Simulation summary

At the PBEsol level, tetragonal NiFe₇ (P4/mmm) (remark: doubtful) shows a DOS within ~0.4 eV of EF of 1.323 states/eV per atom, a spin polarization P close to the Fermi level of 9.08 % and a highest spin moment of any atom of 1.779 Bohr magnetons.
According to r2SCAN, a N(O) center (4-fold site) in rhombohedral WIn₆O₁₂ (R-3) (N doping level: 8.33%) has an a-axis length of 9.534 angstrom, a lattice constant c of 9.078 angstrom, a mean distance between the dopant and its 4 nearest neighbours of 2.255 angstrom and a volume change per atom of 1.386 %.
According to r²SCAN+rVV10, the (10-10) surface plane of hexagonal Ga₃NiRh₂Hf₃ (P-62m) (12.3 Å slab) has a specific surface energy of 2.48 J/m2.
At the HSE06 level, a neutral V(Mo) center (next to 2 Ta and 6 W) in orthorhombic Mo₆W₅Ta (Immm) (24-atom supercell) shows a DOS within ~0.4 eV of EF of 0.390 states/eV per atom.
According to OFR2, a neutral Zr vacancy (site 3 of 3) in Zr5C4N (Immm) (30-atom cell) has a DOS within ~0.4 eV of EF of 0.226 states/eV per atom.
At the MACE-MPA-0 (machine-learned potential) level, a neutral V(Au) center (next to 12 Au) in tetragonal AgAu₄ (I4/mmm) (25-atom cell, Ag-rich growth conditions) shows an E_form of 0.44 eV.
At the WC level, a neutral V vacancy in V2W3N5 (P-6m2) (40-atom cell) shows a DOS within ~0.4 eV of EF of 0.447 states/eV per atom.
At the PBEsol level, a neutral V(Ga) center in cubic GaZnCoRh (F-43m) (32-atom supercell) (remark: doubtful) shows a DOS within ~0.4 eV of EF of 0.958 states/eV per atom.
According to HSE06, a Hg(Bi) center in rhombohedral GeBi₂Te₄ (R-3m) (Hg doping level: 25%) has a calculated max. energy gap near EF of 0.500 eV and a calculated gap between the highest occupied and lowest unoccupied levels of 0.000 eV. As measured, undoped GeBi2Te4 (R-3m) has a band gap of 0.2 eV (0 K).
According to MACE-MPA-0 (machine-learned potential), AgInSn (P2/m) has a frequency of the lowest Γ-point optical mode (negative values denote imaginary frequencies) of 34.11 cm^-1.
According to r2SCAN, the (110) surface plane of cubic GaIrFeTi (F-43m) (4.2 Å slab) (remark: doubtful) has a mean NN distance of 2.479 angstrom, a film thickness measured between the outermost atomic centers of 2.582 angstrom and a separation of the closest pair of atoms of 2.464 angstrom.
According to HSE06+D3(BJ), monoclinic V₂W₂S₂Te₅Se (Cm) (remark: doubtful: it includes the strain energy of another functional's geometry) has an enthalpy of formation of -0.42 eV atom⁻¹.
At the r2SCAN level, the (100) surface of Sr5Se4Te (I4/m) (14.9 Å film) shows an E_vac − E_CBM of 2.15 eV.
At the r2SCAN level, a (110) film of Ba2AuSb (about 12 Å thick (on the ordered crystal's own axes), with Bi for the outermost Sb) shows an E_vac − E_CBM of 2.48 eV.
At the r2SCAN level, a Fe(Ni) center (4-fold site) in orthorhombic MnNi₃Y₂Ge₄ (C222) (substituted fraction x = 1/9) (remark: not the ground state) shows an a-axis length of 5.709 angstrom, a unit cell dimension b of 5.707 angstrom, a lattice constant c of 10.07 angstrom, a mean distance between the dopant and its 4 nearest neighbours of 2.520 angstrom and a volume change per atom of 0.559 %.
According to PBEsol, Ag7InSn2 (C2/m) has an enthalpy of formation of -0.02 eV atom⁻¹.
At the r²SCAN+rVV10+SOC level, a Sn(Ga) center in cubic GaCoFeHf (F-43m) (substituted fraction x = 1/8) shows a DOS within ~0.4 eV of EF of 0.538 states/eV per atom.
At the PBEsol level, the (101) surface plane of cubic Ti₆CSb₂ (Fm-3m) (4.8 Å slab) shows a calculated energy gap of 0.00 eV.
At the optPBE-vdW level, the (311) surface plane of cubic Mn₃Ge (Pm-3m) (4.3 Å slab) (remark: doubtful) shows a DOS within ~0.2 eV of EF of 0.857 states/eV per atom, a spin polarization P close to the Fermi level of 6.28 % and a highest spin moment of any atom of 3.000 Bohr magnetons.
According to mBEEF, the (010) surface plane of orthorhombic SnIn₂PdPt₂Y₃ (Amm2) (19.9 Å slab) has a calculated energy gap of 0.00 eV.
At the TM level, a Cl(O) center in monoclinic BiBa₂KO (P2/m) (substituted fraction x = 1/6) (remark: doubtful: it includes the strain energy of another functional's geometry) shows a substitution energy of 1.47 eV.
According to HSE06, a (001) slab of Ir₂O₂F₃ (about 11 Å thick, orientation given in the ordered crystal's axes, with bromine in place of the outermost fluorine) (remark: doubtful) has an E_vac − E_CBM of 6.10 eV.
At the optB86b-vdW level, the (001) surface plane of orthorhombic SnRh₂ (Pnma) (16.0 Å slab) (remark: doubtful: it includes the strain energy of another functional's geometry) shows a specific surface energy of 1.86 J/m2.
At the r²SCAN+D3(BJ)-ATM level, triclinic CuGeF₆ (P-1) shows a highest spin moment of any atom of 0.819 Bohr magnetons.
At the r2SCAN level, a Ni(Cu) center (site 2 of 2) in monoclinic SnCu₂S₃ (Cc) (substituted fraction x = 1/12) (remark: doubtful: the moment doesn't fit the electron count, so bands are partly filled on this k-mesh) shows a net spin magnetization integrated over the cell of 1.111 Bohr magnetons and a highest spin moment of any atom of 0.855 Bohr magnetons.
According to HSEsol, monoclinic Bi₃CuO₆ (P2/m) has a calculated smallest valence-to-conduction band gap at the same k-point of 1.550 eV.
At the LAK level, the (010) surface plane of monoclinic SnGe₂SeTe₂ (Cm) (6.3 Å slab) (remark: doubtful: it includes the strain energy of another functional's geometry) shows a specific surface energy of 0.23 J/m2.
According to OFR2, trigonal TaZrHfS₆ (P3m1) has a DOS within ~0.4 eV of EF of 0.274 states/eV per atom.
At the PBEsol level, a neutral V(I) center in hexagonal Co₂Tb₂I (P6₃/mmc) (relative to the pure elements, supercell of 30 atoms) shows an E_form of 3.47 eV.
At the r²SCAN+rVV10 level, the (11-20) surface of BaPd2Ge (R-3m) (8.7 Å film) shows a DOS within ~0.2 eV of EF of 0.814 states/eV per atom.
At the PBEsol level, Ta substituting for Mo in MgMoF6 (R-3) (1 in 4) (remark: doubtful: the average over energy may be far from the value at the Fermi level itself, and can even change the other way) shows a DOS within ~0.4 eV of EF of 0.512 states/eV per atom and a spin polarization P close to the Fermi level of 70.89 %.
According to r2SCAN, a neutral V(Pd) center (site 1 of 2) in tetragonal Pd₃Pt (I4/mmm) (32-atom supercell) has an avg. 1NN radial relaxation around the defect (+ outward, − inward) of -0.056 angstrom and a maximum host-atom displacement of 0.065 angstrom.